First-principles data

crystal; symmetry; theory; formation energy [eV/atom]; observed
Cu2C5NH4SCl; Pc; DFT-r2SCAN; -0.09; -
Pb2Cu10O4(SeO3)4Cl7; Cm; r²SCAN+U+rVV10; -0.92; -
Ag5PdF8; I-4; DFT-r2SCAN; -1.24; -
TlHCl2; I4/mcm; r²SCAN+rVV10; -0.93; -
LiGaTeS; Cc; DFT-r2SCAN; -0.94; -
ScPtGaGe; C2/m; DFT-r2SCAN; -0.84; -
LiCe2CuO2Se2; P-4m2; DFT-r2SCAN; -2.41; -
PuVCl5; P21/m; r²SCAN+U+rVV10; -2.04; -
Li11Nb12O36; P1; DFT-r2SCAN; -2.75; -
iridium; P42/mnm; DFT-r2SCAN; 0.15; -
Y3Ag2In; P4/mmm; DFT-r2SCAN; -0.43; -
dinickel silicide; Pmmn; DFT-r2SCAN; -0.48; Ni2Si (anti-PbCl2 type, low-temperature form, Pnma): formation enthalpy -0.455 eV/atom (298 K)
YScMg2Au4; R-3m; DFT-r2SCAN; -0.79; -
CsRb2V3F12; P-1; r²SCAN+U; -3.19; -
La2NiSb2; P63/mmc; r²SCAN+rVV10; -1.17; -
BaSn2F10; C2/c; DFT-r2SCAN; -3.08; -